First-principles data

We ran HSE on a nearest-neighbor C_{i}–Au_{Si} pair in diamond cubic Si (charge 0, spin 3/2, about Cs symmetry, nucleus: Si with 4 Si at 2.32 to 2.36 Å, 3.39 Å from the atom with the most spin, mean of 2 alike) (remark: a state with opposed spins is lower; the ground state is unsure; the isotropic part lacks core polarization) and found that its smallest-magnitude principal value of the ²⁹Si hyperfine tensor is -10.0 MHz, its intermediate-magnitude principal value of the ²⁹Si hyperfine tensor is -10.3 MHz and its ²⁹Si principal hyperfine coupling constant of largest magnitude is -20.0 MHz.
We ran harmonic transition-state theory on optB88-vdW//rev-vdW-DF2 on the reaction H2* → 2 H* on Mo(321) precovered with 13.5 H per nm² (1.11 nm² cell) (remark: the same calculation in rev-vdW-DF2 missed its lab check on clean surfaces' barriers) and found that its lg(k_fwd/s⁻¹) at 200 °C is 12.4, its lg(k_fwd/s⁻¹) at 300 °C is 12.5, its lg(k_fwd/s⁻¹) at 400 °C is 12.6, its base-10 logarithm of the per-site reverse rate constant in s⁻¹ at 300 °C and unit coverages is 7.6 and its log10 of the reactive sticking probability at 300 °C, assuming no blocking by the layer is -1.6.
We ran transition-state theory on rev-vdW-DF2//r²SCAN+rVV10 on the reaction O-[C4H12NSi]* + HfCpCl3 → O-Hf(C5H5)Cl2* + [C4H12NSi]Cl (HfCpCl3 = trichloro(cyclopentadienyl)hafnium) at a full inhibitor layer of bis(dimethylamino)dimethylsilane (bound by SiMe2(NMe2)2 + H* → SiC4H12N* + C2H7N; 1.7 per nm²) on amorphous HfO2 surface bearing 6.7 OH groups per nm² (A = 1.19 nm², P = 10 Pa) (remark: not checked against measurements; an unconfirmed saddle; one patch of a glass that a learned potential made; with estimated vibrations) and found that its log10 of the site-normalised net rate (s⁻¹) at 150 °C, parallel reactions not considered is -20.4, its log10 of the site-normalised net rate (s⁻¹) at 250 °C, parallel reactions not considered is -16.9 and its log10 of the site-normalised net rate (s⁻¹) at 350 °C, parallel reactions not considered is -14.5.
When an O atom (bonded to 1 In and 2 Zn; 3.32 Å from the defect) at interstitial H (charge +1; as a hydroxyl; nearest metals Zn at 2.5 Å, Zn at 2.6 Å, Zn at 2.6 Å, In at 2.7 Å and In at 3.2 Å) in low-density amorphous InGaZnO4 (5.24 g/cm³) is calculated with r²SCAN (remark: not checked against measurements; a learned potential made the glass; includes a lasting rearrangement of the glass; without the cell's charged background, about 0.2 eV higher per unit of positive charge; with the core hole its sign may differ), the initial-state O 1s binding energy relative to the average for oxygen in the defect-free film is -0.39 eV and the initial-state O 1s core-level binding energy shift relative to the same atom in the defect-free structure is 0.18 eV.
We ran B2GP-PLYP-D3(BJ)//ωB97X-D3(BJ) on the reaction WCl4(g) → WCl3(g) + Cl(g) (remark: not checked against measurements) and found that its 0 K bond dissociation energy is 3.91 eV.
We ran B3LYP-D4/C-PCM on the intermediate in the aqueous cleavage of the Si-C bond of SiF-CH2 at a corner of the cage Si4(CH2)6, whose other corners bear H (a cluster model of SiC) by F⁻ (3 further explicit waters, etchant at 1 mol/L, associative path; at this point: adduct) and found that its internuclear distance of the scissile Si–C bond to the leaving group is 1.893 Å.
When the reaction SiF3I* → SiF2I* + F* on Si-terminated hexagonal MoSi2(10-11) is calculated with rev-vdW-DF2 (remark: this method missed its lab check; a lower path, on which other bonds change too, may exist; further bonds break past the saddle), the activation energy from the adsorbed reactant is 1.08 eV and the apparent activation energy relative to the gas-phase reactant is 0.73 eV.
When the first intermediate in the aqueous cleavage of the Si-O bond of Si(OH)F2-OSiH3 (a cluster model of SiO2) by H2O2 (keeping its O-O bond) (3 further explicit waters, etchant at 1 mol/L, associative path; at this point: adduct) is calculated with ωB97M-V/SMD//B3LYP-D4, the Wiberg bond index of the Si–O bond to the leaving group is 0.68, the IAO charge on the central Si atom is 1.96 e and the q_IAO(leaving O) is -1.02 e.
When the etch step *Pt + *Br → PtBr(g) (the Pt is an adatom, and takes Br from the terrace) on Pt(111) with 0.9 Br per nm² on its terrace (1.07 nm² cell) is calculated with RPBE//r²SCAN+rVV10 (remark: not checked against measurements; another form of the site takes a further ligand with no barrier; its electronic state is in doubt; the open-shell product is less sure), the energy of reaction with the products at infinite separation is 2.52 eV.
We ran r²SCAN on interstitial Cu in zinc-blende AlAs (F-43m) (charge +1) and found that its isotropic on-site force constant of Cu is 2.4 eV/Å².
When an O atom (bonded to 4 In; 3.22 Å from the defect) at interstitial H (charge -1; as a hydroxyl; nearest metals Zn at 2.5 Å, In at 2.6 Å, In at 2.8 Å, In at 2.9 Å and In at 2.9 Å) in amorphous InZnO_x (In/Zn = 5/1) is calculated with r²SCAN (remark: such values missed their lab check; a learned potential made the glass; it may ionize in a larger cell; metals trap two of the electrons, and in HSE06 such forms are almost never as stable as charge +1; includes a lasting rearrangement of the glass), the C_Q (e²qQ/h) of ¹⁷O is 2.78 MHz and the asymmetry parameter of the nuclear quadrupole interaction is 0.76.
When the point defect Mn_{La} in A-La2O3 (net spin moment: 4 μB for charge 0, 5 μB for charge -1) is calculated with HSE (remark: a lower electronic state was found; the carrier changes its orbital on the way; one vibration describes it poorly; the host also self-traps holes; such barriers missed their lab check, and real ones can be far lower), the Marcus hole-capture barrier, q = -1 is 0.00 eV.
We ran HSE06 (partly with r²SCAN force constants) + T-matrix and Boltzmann transport on Zn on Be's site in wurtzite BeO (P63mc) (neutral, averaged over directions) (remark: the same calculation in r2SCAN missed its lab check) and found that its critical defect density nc for a 10% loss of lattice thermal conductivity (LTC) at room temperature is 6.7e+18 cm⁻³ and its critical defect density nc for a 50% loss of lattice thermal conductivity (LTC) at room temperature is 8.7e+19 cm⁻³.
We ran PBEsol + defect scattering theory on the point defect Y_{i} in Al2Y (Fd-3m, cubic) (forcing a single Al atom off its regular site) (remark: not checked against measurements; less reliable, as a host atom has left its site) and found that its dρ_0/dc (c → 0) is 70.9 μΩ cm per at.%.
When the splitting of the silicon model compound Si(SiH3)(OH)2-SiH3 at the Si-Si bond by the F⁻ anion in water (associative pathway, 3 additional explicit waters, etchant concentration 1 mol/L) is calculated with LC-ωPBE-D3(BJ)/SMD//B3LYP-D4 (remark: this method missed its lab check), the G(product complex) − G(separated reactants) at 25 °C is -70.9 kJ mol⁻¹.
We ran r²SCAN+rVV10 on the 16-formula-unit anatase TiO2 cell containing 1 Zn_Ti and 1 oxygen vacancy (V_O) (configuration: lowest-energy found, stress: none, space group: Pm) (remark: not checked against measurements) and found that its average Ti–ligand bond length is 1.932 Å, its length of the shortest bond to any titanium atom is 1.784 Å, its effective coordination number (ECoN) of Ti is 5.7, its maximum Ti displacement from the ideal position is 0.22 Å, its average Zn–ligand bond length is 2.023 Å and its length of the shortest bond to any zinc atom is 1.937 Å.
When Mg-doped antipolar orthorhombic Pbca Hf0.5Zr0.5O2 with 3.12% Mg on the cation sites and 1.56% charge-compensating O vacancies on the O sites (epitaxially strained to the (001) plane of the polar phase at -1% biaxial strain, in its own lowest-energy orientation, single Zr16Hf15MgO63 SQS) is calculated with r²SCAN (remark: not checked against measurements), the shortest axis of the pseudocubic unit cell is 4.999 Å, the intermediate pseudocubic lattice parameter is 5.113 Å and the longest pseudocubic lattice parameter is 5.205 Å.
We ran r²SCAN on a Ga atom (bonded to 5 O; 3.43 Å from the defect) at interstitial H (charge +1; as a hydroxyl; nearest metals In at 2.7 Å, In at 2.8 Å, In at 2.8 Å, In at 3.0 Å and In at 3.0 Å) in amorphous In-Ga oxide (In:Ga = 3:1) (remark: not checked against measurements; a learned potential made the glass; includes a lasting rearrangement of the glass; without the cell's charged background, about 0.2 eV higher per unit of positive charge; with the core hole its sign may differ) and found that its initial-state Ga 1s binding energy relative to the average for gallium in the defect-free film is 0.03 eV and its initial-state Ga 1s core-level binding energy shift relative to the same atom in the defect-free structure is 0.04 eV.
We ran r²SCAN on Ge on Si's site next to a vacancy of C in 4H-SiC (P63mc) (4H polytype, charge +2, on the C site with 4 Si at 1.89 Å and the Si site with 4 C at 1.89 to 1.90 Å, atom: Si with 3 C at 1.85 Å, 2.0 Å from the defect) (remark: the vacancy's electrons may be shared out unevenly) and found that its net Bader charge on Si in the ground state is 2.31 e and its Δq_Bader(Si) relative to the pristine bulk is -0.45 e.
When the reaction Ru(EtCp)2(g) + SiH4(g) → RuSi(s) + 2 cyclo[C(CHCH3)CHCHCHCH](g) + 3 H2(g) is calculated with RPBE//rev-vdW-DF2 (remark: this method missed its lab check, putting depositions too far uphill), the electronic reaction energy ΔEr is 0.86 eV, the free energy change of the reaction at 200 °C, 1 bar of each gas is -1.60 eV, the free energy change of the reaction at 300 °C, 1 bar of each gas is -2.03 eV and the free energy change of the reaction at 400 °C, 1 bar of each gas is -2.47 eV.
When gaseous CH2=CMeCOOMe⁻ (doublet, anion of: methyl methacrylate) is calculated with ωB97X-D3(BJ) (remark: the ion is at best metastable), the highest Hirshfeld spin population on one C atom that bears no H is 0.18 and the Hirshfeld spin density on the CH2 group is 0.48.
When the gas-phase reaction AlHCl2 → AlCl2 + H is calculated with PBE0-D3(BJ), the d_reactant(Al-H), leaving ligand is 1.561 Å, the summed Wiberg-Mayer bond order to the departing ligand is 0.88, the relaxed force constant of the bond that breaks is 231 N/m, the QTAIM charge of the leaving ligand in the reactant is -0.69 e and the vertical bond dissociation energy, electronic energy only is 344 kJ mol⁻¹.
We ran r²SCAN on an In atom (bonded to 5 O at 2.03 to 2.49 Å) in a-In–Ga–Zn–O with cation ratio In:Ga:Zn = 3:1:2 (quenched, defect-free, sample ID 3) (remark: such values missed their lab check, which had only other elements; a learned potential made the glass) and found that its nuclear quadrupole interaction constant C_Q(¹¹⁵In) is 210 MHz and its asymmetry parameter of the nuclear quadrupole interaction is 0.72.
When gaseous TiCl2(NH3)⁻ (doublet, anion of: amminedichlorotitanium) is calculated with PBE0-D3(BJ)//ωB97X-D3(BJ) (remark: a ground state's spin is unsure), the electronic energy difference E(quartet) − E(doublet) is 0.08 eV.